DFT results

crystal; theory; remark; result
a-SiON (38.4 at.% Si, 31.4 at.% O and 30.2 at.% N); r2SCAN+rVV10; a learned potential made the glass; "density (d) 2.677 g/cm³; modulus of elasticity 155 GPa; average cation coordination number 4.00; mean bond distance 1.692 Å; formation energy -1.90 eV atom⁻¹"
a-HfON (33.9 at.% Hf, 62.8 at.% O and 3.3 at.% N); r2SCAN meta-GGA; a learned potential made the glass; static k value 19.3
a-Se-Ga-Si (25 at.% Ga and 15 at.% Si, balance Se); r2SCAN with HSE06's shift; a learned potential made the glass; n at 1550 nm 2.444
amorphous zinc silicon indium oxide (Zn0.74Si0.14In0.12O1.2); r2SCAN meta-GGA; a learned potential made the glass; static k value 11.6